monoclinic Cu3AgCd2Ge2S4Se4 [No. 5] by HSE06 => ΔH_mix relative to Cu2CdGeS2Se2 (Fmm2) and Ag2CdGeS2Se2 (Fmm2) 5.644 meV per atom